crystal, symmetry, system, functional, volume [Å³ per atom]
rhombohedral HgCaMg2O4, R3m, under 10 GPa, PET-OMat-S+D3(BJ) (machine-learned potential), 11.0
WReO6, I4/mmm, -, PBEsol, 13.6